## Cs₄Ge₂ICl₇ (Cm)
r2SCAN+rVV10 results
volume per atom: 36 Å³ per atom

## TlMg₂Y (P4/mmm)
r2SCAN results
ΔHf: -0.3 eV atom⁻¹

## LuHI₂ (R3m)
r2SCAN+D4 results
calculated energy band gap: 3.2 eV

## ZnY₂Ge₂ (P4/mbm)
PBEsol, Reuss's bound at 300 K results
Reuss lower bound on the bulk modulus at T = 300 K from GGA-PBEsol: 79.1 GPa